First-principles data

* Rb3ZnCl6 in #36: r2SCAN+rVV10 field gradient Vzz (Zn) 1.32 ×10²¹ V/m², field gradient's asymmetry (Zn) 0.31, quadrupole coupling size (Zn) 3.91 MHz, highest NQR line (Zn) 1.15 MHz
* C6H4CuN6O4 in C2/m: r2SCAN+rVV10 field gradient Vzz (Cu) -7.48 ×10²¹ V/m², field gradient's asymmetry (Cu) 0.02, quadrupole coupling size (Cu) 39.8 MHz, highest NQR line (Cu) 19.9 MHz
* Y6IrBi2 in #189: r2SCAN+rVV10 field gradient Vzz (Bi) -5.37 ×10²¹ V/m², field gradient's asymmetry (Bi) 0.00, quadrupole coupling size (Bi) 54.8 MHz, highest NQR line (Bi) 9.13 MHz
* Hf2RhIn in #123: r2SCAN meta-GGA field gradient Vzz (In) -12.6 ×10²¹ V/m², field gradient's asymmetry (In) 0.00, quadrupole coupling size (In) 235 MHz, highest NQR line (In) 39.1 MHz
* Fe2NbIn in #123: r2SCAN meta-GGA field gradient Vzz (Nb) -1.10 ×10²¹ V/m², field gradient's asymmetry (Nb) 0.00, quadrupole coupling size (Nb) 8.53 MHz, highest NQR line (Nb) 1.42 MHz, field gradient Vzz (Fe) 0.56 ×10²¹ V/m², field gradient's asymmetry (Fe) 0.17
* CaAgScF6 in #102: r2SCAN meta-GGA field gradient Vzz (Sc) 1.51 ×10²¹ V/m², field gradient's asymmetry (Sc) 0.35, quadrupole coupling size (Sc) 8.02 MHz, highest NQR line (Sc) 1.70 MHz
* NaTlIn2I8 in I-4m2: r2SCAN+rVV10 field gradient Vzz (Na) -0.129 ×10²¹ V/m², field gradient's asymmetry (Na) 0.00, quadrupole coupling size (Na) 0.324 MHz, highest NQR line (Na) 0.162 MHz, field gradient Vzz (Tl) 0.66 ×10²¹ V/m², field gradient's asymmetry (Tl) 0.00
* Gd2YN3 in #164: r2SCAN meta-GGA field gradient Vzz (Gd) -0.73 ×10²¹ V/m², field gradient's asymmetry (Gd) 0.00, quadrupole coupling size (Gd) 22.4 MHz, highest NQR line (Gd) 11.2 MHz, field gradient Vzz (Y) 0.56 ×10²¹ V/m², field gradient's asymmetry (Y) 0.00
* TaHSeS in R3m: r2SCAN+rVV10 field gradient Vzz (Ta) -7.90 ×10²¹ V/m², field gradient's asymmetry (Ta) 0.00, quadrupole coupling size (Ta) 605 MHz, highest NQR line (Ta) 130 MHz, field gradient Vzz (H) -0.86 ×10²¹ V/m², field gradient's asymmetry (H) 0.00
* Ba5Pd2Au5 in #12: r2SCAN meta-GGA field gradient Vzz (Pd) 9.79 ×10²¹ V/m², field gradient's asymmetry (Pd) 0.07, quadrupole coupling size (Pd) 156 MHz, highest NQR line (Pd) 46.8 MHz
* La2SiP in #63: r2SCAN+rVV10 field gradient Vzz (Si) -4.13 ×10²¹ V/m², field gradient's asymmetry (Si) 0.47, field gradient Vzz (P) -0.58 ×10²¹ V/m², field gradient's asymmetry (P) 0.28
* ScTi4Se8 in #5: r2SCAN meta-GGA field gradient Vzz (Sc) -0.22 ×10²¹ V/m², field gradient's asymmetry (Sc) 0.03, quadrupole coupling size (Sc) 1.19 MHz, highest NQR line (Sc) 0.254 MHz
* CsTlAgBr3 in #11: r2SCAN+rVV10 field gradient Vzz (Cs) -6.83 ×10²¹ V/m², field gradient's asymmetry (Cs) 0.77, quadrupole coupling size (Cs) 0.567 MHz, highest NQR line (Cs) 0.114 MHz, field gradient Vzz (Tl) 8.19 ×10²¹ V/m², field gradient's asymmetry (Tl) 0.29
* Fr2YbF6 in #189: r2SCAN meta-GGA field gradient Vzz (Fr) 23.0 ×10²¹ V/m², field gradient's asymmetry (Fr) 0.08
* Cu6CoF12 in P-1: r2SCAN+U field gradient Vzz (Co) 9.32 ×10²¹ V/m², field gradient's asymmetry (Co) 0.45, quadrupole coupling size (Co) 94.7 MHz, highest NQR line (Co) 19.9 MHz
* Cs2AcIO6 in R-3m: r2SCAN meta-GGA field gradient Vzz (Ac) -0.029 ×10²¹ V/m², field gradient's asymmetry (Ac) 0.00
* K3Rh2IrSe6 in #12: r2SCAN meta-GGA field gradient Vzz (Rh) 2.26 ×10²¹ V/m², field gradient's asymmetry (Rh) 0.00
* Rb2PuSnTe4 in #10, Sn-119 Moessbauer spectrometry: r2SCAN+rVV10 field gradient Vzz (Sn) 2.45 ×10²¹ V/m²
* Ti4PN2 in Cmcm: r2SCAN meta-GGA field gradient Vzz (P) -2.58 ×10²¹ V/m², field gradient's asymmetry (P) 0.86, field gradient Vzz (N) -1.40 ×10²¹ V/m², field gradient's asymmetry (N) 0.61, quadrupole coupling size (N) 0.694 MHz, highest NQR line (N) 0.627 MHz
* Mn3Ni4Ge4 in #71: r2SCAN meta-GGA field gradient Vzz (Ni) 0.94 ×10²¹ V/m², field gradient's asymmetry (Ni) 0.95, quadrupole coupling size (Ni) 3.70 MHz, highest NQR line (Ni) 2.11 MHz
* CsCaTmBr6 in #149: r2SCAN+rVV10 field gradient Vzz (Cs) -3.06 ×10²¹ V/m², field gradient's asymmetry (Cs) 0.00, quadrupole coupling size (Cs) 0.254 MHz, highest NQR line (Cs) 0.054 MHz, field gradient Vzz (Ca) 0.147 ×10²¹ V/m², field gradient's asymmetry (Ca) 0.00
* CaLaNi6Pt2B2 in #191: r2SCAN meta-GGA field gradient Vzz (B) -0.43 ×10²¹ V/m², field gradient's asymmetry (B) 0.00, quadrupole coupling size (B) 0.426 MHz, highest NQR line (B) 0.213 MHz
* CaBi4 in #15: r2SCAN+rVV10 field gradient Vzz (Ca) -0.85 ×10²¹ V/m², field gradient's asymmetry (Ca) 0.45, quadrupole coupling size (Ca) 0.841 MHz, highest NQR line (Ca) 0.176 MHz
* MgMn5O9F in #1: r2SCAN+U field gradient Vzz (Mg) -1.20 ×10²¹ V/m², field gradient's asymmetry (Mg) 0.51, quadrupole coupling size (Mg) 5.79 MHz, highest NQR line (Mg) 1.66 MHz, field gradient Vzz (F) 5.19 ×10²¹ V/m², field gradient's asymmetry (F) 0.53
* Ca4RhCu in #15: r2SCAN meta-GGA field gradient Vzz (Rh) -9.95 ×10²¹ V/m², field gradient's asymmetry (Rh) 0.33, field gradient Vzz (Cu) 2.36 ×10²¹ V/m², field gradient's asymmetry (Cu) 0.15, quadrupole coupling size (Cu) 12.5 MHz, highest NQR line (Cu) 6.29 MHz
* Ti4Mn2Ga5 in #10: r2SCAN meta-GGA field gradient Vzz (Mn) 1.90 ×10²¹ V/m², field gradient's asymmetry (Mn) 0.54, quadrupole coupling size (Mn) 15.1 MHz, highest NQR line (Mn) 4.32 MHz
* CoInSn4 in C2/c: r2SCAN meta-GGA field gradient Vzz (Co) 0.40 ×10²¹ V/m², field gradient's asymmetry (Co) 0.78, quadrupole coupling size (Co) 4.02 MHz, highest NQR line (Co) 0.805 MHz, field gradient Vzz (In) 1.88 ×10²¹ V/m², field gradient's asymmetry (In) 0.14
* MnRh4CuIn2 in #123: r2SCAN meta-GGA field gradient Vzz (Cu) 0.11 ×10²¹ V/m², field gradient's asymmetry (Cu) 0.43, quadrupole coupling size (Cu) 0.579 MHz, highest NQR line (Cu) 0.299 MHz
* Ni3Cu in #44: r2SCAN meta-GGA field gradient Vzz (Cu) 0.58 ×10²¹ V/m², field gradient's asymmetry (Cu) 0.73, quadrupole coupling size (Cu) 3.10 MHz, highest NQR line (Cu) 1.68 MHz
* Na2Al2Se3S in #5: r2SCAN+rVV10 field gradient Vzz (Na) 1.06 ×10²¹ V/m², field gradient's asymmetry (Na) 0.22, quadrupole coupling size (Na) 2.65 MHz, highest NQR line (Na) 1.34 MHz, field gradient Vzz (Al) 1.29 ×10²¹ V/m², field gradient's asymmetry (Al) 0.38
* TiNiPt2 in #139: r2SCAN meta-GGA field gradient Vzz (Ti) -2.24 ×10²¹ V/m², field gradient's asymmetry (Ti) 0.00, quadrupole coupling size (Ti) 13.4 MHz, highest NQR line (Ti) 2.87 MHz, field gradient Vzz (Ni) -4.77 ×10²¹ V/m², field gradient's asymmetry (Ni) 0.00
* MnFeSb in #62: r2SCAN meta-GGA field gradient Vzz (Sb) -5.29 ×10²¹ V/m², field gradient's asymmetry (Sb) 0.66, quadrupole coupling size (Sb) 69.5 MHz, highest NQR line (Sb) 19.4 MHz